compound, symmetry, system, functional, remark, result
perovskite modification of RbTaO₃, -, "stress-free, space group Pm-3m, pseudocubic axes a ≤ b ≤ c, single domain at 0 K and fixed strain", DFT (LDA), the same calculation in r2SCAN+rVV10 missed its lab check; functionals disagree on whether it's polar; the soft mode is very sensitive to the pseudopotentials, large-signal permittivity along c over ±1 MV/cm 171; induced polarization along c at 1 MV/cm 15.03 μC cm⁻²; energy storage density at 1 MV/cm along c 4.30 J/cm³
c-boron nitride, -, "substitutional Zn impurity at the B site, defect conc. 1E20/cm3, q = +1, 2 unpaired e⁻, excl. free-carrier scattering", PBEsol (partly with r2SCAN force constants) + T-matrix and Boltzmann transport, "the same calculation in r2SCAN missed its lab check on dopants that give free carriers; the defect's scattering is probably a little low; leaves out scattering by the defect's spin or reorientation; rough, as its spin state depends on the k-points", κL reduction at 300 K 64 %; extra thermal resistivity at T = 300 K 2.1 m K/kW
the gas-phase dissociation WF(OH) → W(OH) + F, -, -, r2SCAN-D4//ωB97X-D3(BJ), not checked against measurements; a ground state's spin is unsure, BDE at 0 K 6.35 eV
diamond cubic Si, Fd-3m, "interstitial C next to interstitial O, charge 0, atom: O with 3 Si at 1.75 to 1.86 Å, part of the defect", PBEsol ΔSCF on r2SCAN geometries, such values missed their lab check; one k-point can split like atoms by about 0.3 eV, O 1s BE shift referenced to the O_i defect with charge 0 1.40 eV
a shorted capacitor of wurtzite Al0.67Sc0.33N (0001) between Ta(111) electrodes, -, "8 cation planes thick, ordered alloy with zigzag chains of the rarer cation, bcc Ta strained to fit the film, single domain, at the interface that the polarization points away from", r2SCAN+rVV10, not checked against measurements; the electrode is strained by up to 5.3%; an electrode reconstructed; an interface reacted, areal number density of film N to electrode Ta contacts 9.6 per nm²; minimum N(film)–Ta(electrode) interatomic distance d_min 2.03 Å; mean contact distance between the film's nitrogen and the electrode's tantalum atoms 2.09 Å; areal number density of film Al to electrode Ta contacts 15.7 per nm²; minimum Al(film)–Ta(electrode) interatomic distance d_min 2.93 Å; mean contact distance between the film's aluminum and the electrode's tantalum atoms 3.17 Å
gaseous Se(NMe2), -, name: (dimethylamido)selenium, ωB97M-V//ωB97X-D3(BJ), -, Se 4p contribution to the hole orbital after ionisation without geometry relaxation 60 %; N 2p contribution to the hole orbital after ionisation without geometry relaxation 31 %; H 1s contribution to the hole orbital after ionisation without geometry relaxation 6 %; RMS radius of the vertically ionized orbital 1.7 Å
NH₂/NH-terminated β-Si₃N₄(0001) with 6.0 NH₂ nm⁻² and 6.0 NH nm⁻², -, "Hf atom (in BCl2H5HfN3; bonded to 3 N, and to 4 N of the surface) of the adsorbed product of the step Hf-N-H* + BCl3 → Hf-N-BCl2* + HCl (earlier: HfCl4 binds at N-H and loses Cl as HCl, then NH3 replaces the grafted group's Cl with NH2, releasing HCl (three times)), θ = 0.67 nm⁻²", HSE06 ΔSCF on r2SCAN+rVV10 geometries, "its lab check passed, but had no case like this; its calibration, in a metal, may not carry over; the product may have lower forms; less sure for a transition metal in a compound", "Hf 4f7/2 binding energy (referenced to the vacuum level of the adsorbate-free surface, calibrated to one measured line) 19.37 eV"
(0001)-oriented LaF₃ surface, -, "reaction LaBr2* + F* + HBr(g) → LaBr3* + HF(g) at a top La atom (originally bonded to 9 F), periodic surface cell, 1.33 nm² in area", ωB97M-V//r2SCAN+rVV10, not checked against measurements, reaction energy of the ligand's uptake -0.22 eV
gaseous AlMe(acac)⁻, -, "triplet, anion of: (acetylacetonato)(methyl)aluminium", r2SCAN-D4//ωB97X-D3(BJ), "the singlet is spin-contaminated, so the true gap is probably about twice this; a ground state's spin is unsure", singlet–triplet electronic energy gap (ES − ET) 0.03 eV
Sr-doped polar orthorhombic HfO₂ (Pca2₁) with Sr on 3.12% of cation sites and charge-compensating vacancies on 1.56% of O sites, -, "(111) film, +2% biaxial strain, Hf₃₁SrO₆₃ SQS cell, homogeneous polarization switching via Pbcm with O crossing the cation planes", r2SCAN+rVV10, this method missed its lab check; real films switch at far lower fields, "Ec (intrinsic, max. path slope, forward) 19.7 MV/cm; intrinsic coercive field for backward switching, from the steepest slope of the energy path 17.6 MV/cm"
periodic (110) heterostructure of rutile-structured TiO₂ and SnO₂, -, "alternating 2 and 2 cation layers, zero stress, space group P1̄, ideal rutile axes with a ≤ b", r2SCAN+rVV10, not checked against measurements, lattice parameter along the a axis 4.685 Å; b 4.691 Å; c 3.084 Å; formula-unit volume 33.89 Å^3; maximum deviation of the cell angles from 90° 0.9 degrees
Cl transfer from adsorbed SiCl₃ to the Ni/Si-terminated NiSi(010) surface (unit cell with b < a < c) to give SiCl₂* and Cl*, -, -, harmonic transition-state theory on RPBE//rev-vdW-DF2, -, "log10(k1/s⁻¹), forward step, T = 200 °C 8.8; log10(k1/s⁻¹), forward step, T = 300 °C 9.4; log10(k1/s⁻¹), forward step, T = 400 °C 9.8; log10 kb (s⁻¹ per site, unit coverages) at 300 °C 3.5"